Computed values

compound	system	functional	remark	result
In-Ga-Zn oxide (amorphous, 1:3:6 metal atomic ratio)	O atom (bonded to 4 Zn at 1.93 to 2.15 Å), quenched, defect-free, sample ID 4	HSE06 on r²SCAN geometries	such values missed their lab check; a learned potential made the glass; the sign means little, as η is near 1	¹⁷O quadrupole coupling constant (C_Q) 2.12 MHz
In-Ga-Zn oxide (amorphous, 1:2:1 metal atomic ratio)	O atom (bonded to 1 In and 2 Zn; to 1 In, 1 Ga and 2 Zn without the defect; 2.49 Å from the defect) at an O vacancy holding two H (charge +2; as one H on metal and a hydroxyl; the missing O was bonded to 2 In, 1 Ga and 1 Zn; nearest metals Zn at 2.0 Å, Ga at 2.1 Å, In at 2.5 Å, In at 2.9 Å and Ga at 3.2 Å)	r²SCAN	such values missed their lab check; a learned potential made the glass	¹⁷O quadrupole coupling constant (C_Q) 4.96 MHz; asymmetry parameter of the nuclear quadrupole interaction 0.66
In-Ga-Zn oxide (amorphous, 1:1:2 metal atomic ratio)	O atom (bonded to 2 In and 1 Zn at 1.95 to 2.14 Å), quenched, defect-free, sample ID 3	r²SCAN	such values missed their lab check; a learned potential made the glass	¹⁷O quadrupole coupling constant (C_Q) 3.99 MHz; asymmetry parameter of the nuclear quadrupole interaction 0.61
In-Ga-Zn oxide (amorphous, 1:3:2 metal atomic ratio)	O atom (bonded to 1 In, 1 Ga and 1 Zn; 3.21 Å from the defect) at interstitial H (charge -1; as H on metal; nearest metals In at 1.8 Å, Zn at 2.2 Å, Zn at 2.9 Å, Zn at 2.9 Å and Ga at 3.1 Å)	LAK on r²SCAN geometries	such values missed their lab check; a learned potential made the glass; usually not the lowest form at this charge; includes a lasting rearrangement of the glass	¹⁷O quadrupole coupling constant (C_Q) 4.95 MHz
low-density a-InGaZnO<sub>4</sub> (ρ = 4.75 g/cm³)	O atom (bonded to 3 In; 3.39 Å from the defect) at an O vacancy (charge 0; the missing O was bonded to 3 In; nearest metals In at 1.8 Å, In at 1.9 Å, In at 2.3 Å, Ga at 3.2 Å and Zn at 3.6 Å)	HSE06 on r²SCAN geometries	such values missed their lab check; a learned potential made the glass	¹⁷O quadrupole coupling constant (C_Q) 5.85 MHz
In-Ga-Zn oxide (amorphous, 2:2:1 metal atomic ratio)	O atom (bonded to 4 In; 3.68 Å from the defect) at interstitial H (charge -1; as H on metal; nearest metals Zn at 1.6 Å, In at 2.0 Å, In at 3.3 Å, Ga at 3.4 Å and In at 3.6 Å)	LAK on r²SCAN geometries	such values missed their lab check; a learned potential made the glass; usually not the lowest form at this charge; includes a lasting rearrangement of the glass	¹⁷O quadrupole coupling constant (C_Q) -2.42 MHz
amorphous In-Ga oxide (In:Ga = 1:1)	O atom (of a hydroxyl; neighbours Ga at 1.91 Å (which has 5 O), Ga at 2.03 Å (5 O), In at 2.63 Å (7 O); H at 0.985 Å; 0.99 Å from the defect) at interstitial H (charge -1; as a hydroxyl; nearest metals Ga at 2.5 Å, Ga at 2.5 Å, Ga at 2.5 Å, In at 2.5 Å and Ga at 3.1 Å)	r²SCAN	such values missed their lab check; a learned potential made the glass; metals trap two of the electrons, and in HSE06 such forms are almost never as stable as charge +1; includes a lasting rearrangement of the glass	¹⁷O quadrupole coupling constant (C_Q) -4.98 MHz; asymmetry parameter of the nuclear quadrupole interaction 0.73
amorphous In-Ga oxide (In:Ga = 1:5)	O atom (bonded to 3 Ga; 3.74 Å from the defect) at interstitial H (charge +1; as a hydroxyl; nearest metals Ga at 2.5 Å, Ga at 2.5 Å, Ga at 2.7 Å, Ga at 2.8 Å and Ga at 3.1 Å)	r²SCAN	such values missed their lab check; a learned potential made the glass	¹⁷O quadrupole coupling constant (C_Q) 5.85 MHz; asymmetry parameter of the nuclear quadrupole interaction 0.45
In-Ga-Zn oxide (amorphous, 1:1:4 metal atomic ratio)	O atom (bonded to 1 In and 3 Zn at 1.91 to 2.25 Å), quenched, defect-free, sample ID 2	HSE06 on r²SCAN geometries	such values missed their lab check; a learned potential made the glass; the sign means little, as η is near 1	¹⁷O quadrupole coupling constant (C_Q) 0.97 MHz
In-Ga-Zn oxide (amorphous, 3:1:1 metal atomic ratio)	O atom (bonded to 2 In, 1 Ga and 1 Zn; 3.11 Å from the defect) at an O vacancy (charge 0; the missing O was bonded to 2 In and 2 Zn; nearest metals In at 1.7 Å, Zn at 2.1 Å, In at 2.2 Å, Zn at 2.6 Å and Ga at 3.2 Å)	HSE06 on r²SCAN geometries	such values missed their lab check; a learned potential made the glass	¹⁷O quadrupole coupling constant (C_Q) 3.11 MHz
indium gallium oxide (amorphous, 3 In per 1 Ga)	O atom (of a hydroxyl; neighbours In at 2.15 Å (which has 6 O), In at 2.19 Å (5 O); H at 0.972 Å; 0.97 Å from the defect) at interstitial H (charge -1; as a hydroxyl; nearest metals In at 2.6 Å, In at 2.6 Å, In at 3.2 Å, Ga at 3.2 Å and In at 3.3 Å)	LAK on r²SCAN geometries	such values missed their lab check; a learned potential made the glass; it may ionize in a larger cell; metals trap two of the electrons, and in HSE06 such forms are almost never as stable as charge +1	¹⁷O quadrupole coupling constant (C_Q) -7.11 MHz; asymmetry parameter of the nuclear quadrupole interaction 0.38
amorphous In2O3	O atom (bonded to 3 In; 2.56 Å from the defect) at interstitial H (charge +1; as a hydroxyl; nearest metals In at 2.6 Å, In at 2.6 Å, In at 2.8 Å, In at 2.8 Å and In at 3.5 Å)	HSE06 on r²SCAN geometries	such values missed their lab check; a learned potential made the glass	¹⁷O quadrupole coupling constant (C_Q) 4.81 MHz